* CsKVF7 (Cmme): r2SCAN+U (remark: the crystal is unstable) energy cost of F2 loss 1.83 eV per molecule
* PdBeF6 (P-1), species: F2, start: crystal: r2SCAN+rVV10 (remark: the crystal is unstable) energy cost of F2 loss 1.31 eV per molecule
* BiCaF7 (Pmmn): r²SCAN energy cost of F2 loss 1.61 eV per molecule, relative mass loss Δm/m0 for the first F2 release step 9.9 %
* Cs2FeF6 (I4/mmm): r2SCAN+U energy cost of F2 loss 1.57 eV per molecule, relative mass loss Δm/m0 for the first F2 release step 4.4 %
* BiF5 (I4/m): r²SCAN energy cost of F2 loss 1.20 eV per molecule, relative mass loss Δm/m0 for the first F2 release step 12.5 %
* BaAgF6 (P-1): r2SCAN+rVV10 energy cost of F2 loss 1.16 eV per molecule, relative mass loss Δm/m0 for the first F2 release step 5.3 %
* NaAgF4 (I4/mcm): r2SCAN+rVV10 energy cost of F2 loss 2.89 eV per molecule, relative mass loss Δm/m0 for the first F2 release step 9.2 %
* Ag3F8 (P2_1/c): r²SCAN (remark: the crystal is unstable) energy cost of F2 loss 0.03 eV per molecule
* RhLiF6 (R-3): r²SCAN energy cost of F2 loss 2.10 eV per molecule, relative mass loss Δm/m0 for the first F2 release step 12.7 %
* SnPbF8 (Cmmm): r²SCAN energy cost of F2 loss 1.67 eV per molecule, relative mass loss Δm/m0 for the first F2 release step 4.0 %
* K3CoF6 (P21/c), species: F2, start: crystal: r²SCAN energy cost of F2 loss 5.55 eV per molecule, relative mass loss Δm/m0 for the first F2 release step 6.5 %
* AgZnF5 (C2/c): r²SCAN energy cost of F2 loss 1.38 eV per molecule, relative mass loss Δm/m0 for the first F2 release step 3.5 %
* CrNaF6 (R-3): r2SCAN+U energy cost of F2 loss 1.32 eV per molecule, relative mass loss Δm/m0 for the first F2 release step 10.1 %
* BaPbF6 (R-3m): r²SCAN energy cost of F2 loss 2.97 eV per molecule, relative mass loss Δm/m0 for the first F2 release step 2.8 %
* PdGeF6 (R-3): r²SCAN energy cost of F2 loss 4.95 eV per molecule, relative mass loss Δm/m0 for the first F2 release step 13.0 %
* CaNiF6 (R-3): r²SCAN energy cost of F2 loss 1.82 eV per molecule, relative mass loss Δm/m0 for the first F2 release step 8.9 %